Simulation summary

- TaC [F-43m], (110) surface, 6.8 Å film: r2SCAN mean distance to the closest neighbouring atom 2.025 angstrom, slab thickness between the outermost nuclei 5.151 angstrom, minimum atomic pair distance r_min 2.003 angstrom
- Ge2CO2 [I-4m2], sheet, 2 layers: PBE+D3(BJ) effective mass of electrons 0.30 m_e
- wurtzite HgSe, (11-20) slab, 4.3 Å thick layer: PBE conduction band minimum below the vacuum level 3.99 eV
- ordered Hf0.5Zr0.5SiO4 [P-4m2], N dopant on an O site (NO) (site 1 of 4), with 6.25% nitrogen: r2SCAN lattice parameter a 3.715 angstrom, cell parameter along the c axis 9.846 angstrom, ⟨d⟩ from the doped site to its 2 NNs 1.914 angstrom, relative change in volume per atom 0.273 %
- ordered W0.75Mo0.25STe [P3m1], neutral interstitial Mo (Mo_i), 36-atom supercell, elemental reference states: PET-OMat-S (machine-learned potential) (remark: doubtful: it includes the strain energy of another functional's geometry) formation enthalpy 2.04 eV
- TaSnSe4 [P2/m], two-dimensional (2D) nanosheet, 1 layer thick: LDA E_vac − EF 5.59 eV
- Mg6SiGe2 [Immm], (001) surface, 13.5 Å film: r2SCAN VBM depth below vacuum 4.03 eV
- GaSe [C2/m]: HSE06@PBE theoretical Eg 1.37 eV; vs experimental value: GaSe (phase not stated): band gap = 2.13 eV (low temperature, exciton energy plus binding energy, exciton spectroscopy)
- Al3V3N8 [R3]: revTPSS (remark: doubtful: it includes the strain energy of another functional's geometry) E_f -0.75 eV per atom
- MgO, (001) slab, 8.4 Å thick layer: PBEsol conduction band minimum below the vacuum level 1.64 eV; vs experimental value: MgO (Fm-3m): electron affinity = 0.85 eV
- TiRuO4 [Cmmm]: r2SCAN V/N 10.6 Å3/atom
- C15 KBi2, neutral interstitial Bi (Bi_i), supercell of 24 atoms: PBE (remark: doubtful: the k-mesh, or the interpolation on it, may be too coarse) D(E) averaged from about 0.4 eV below to about 0.4 eV above EF 0.411 states/eV per atom
- ordered Al0.2Sc0.8N [I4/m], C dopant on a N site (CN) (next to 2 Al and 4 Sc), 1 in every 15 substituted: PBE (remark: doubtful: it includes the strain energy of another functional's geometry) substitution energy 3.74 eV
- HfWCN [P3m1]: PBE D(E) averaged from about 0.4 eV below to about 0.4 eV above EF 0.388 states/eV per atom
- YScN2 [P4/mmm]: PBE bulk modulus 174 GPa
- beta-Ge3N4 [P63/m], (0001) surface, 7.7 Å film: PBEsol+D3 VBM depth below vacuum 5.86 eV
- Nb2SC [Imm2], (010) slab, 6.4 Å thick layer: BLYP E_vac − EF 4.48 eV
- WMoCSi [P3m1]: r2SCAN lattice parameter a 2.987 angstrom, cell parameter along the c axis 6.499 angstrom
- PdNiAlBi [Pmn2_1]: PET-OMat-S (machine-learned potential) E_f -0.33 eV per atom
- Mo6IrCu [P4/mmm], neutral antisite Ir on the Mo sublattice (IrMo) (next to 4 Cu and 8 Mo), supercell of 32 atoms: RPBE D(E) averaged from about 0.4 eV below to about 0.4 eV above EF 0.843 states/eV per atom
- B4P3N [P-43m]: PET-OMAD-S (machine-learned potential) bulk modulus 193 GPa
- BaSi [Cmcm], (100) slab, 9.9 Å thick layer: PBEsol E_vac − EF 2.69 eV
- SnSiC2 [P3m1]: PBE bulk modulus 159 GPa
- SnGeSiN4 [P2_1/m]: PBEsol V/N 13.0 Å3/atom